According to r2SCAN, Cu3Si (Cmmm) has a calculated band gap of 0.00 eV.
According to GW (G0W0@HSE06), GaSeH (P1) has a calculated band gap of 3.18 eV.
According to HSE06, CaInO2Br (C2/m) has a calculated band gap of 4.01 eV.
At the r2SCAN50+SOC level, CsKRb3F5 (Cm) shows a calculated band gap of 11.13 eV.
According to HSE06, Ba2SnPbO6 (C2/m) (+2% [100] uniaxial strain, lateral dimensions fixed) has a calculated band gap of 1.21 eV.
At the HSEsol level, TiWN2 (I41/amd) shows a calculated band gap of 0.00 eV.
According to HSE06, V2CuRuNi2Ga2 (C222) has a calculated band gap of 0.00 eV.
At the r2SCAN+D3(BJ) level, Pt3Se4Te2 (P3m1) (+1.6% uniaxial strain along [11-20]) shows a calculated band gap of 0.00 eV.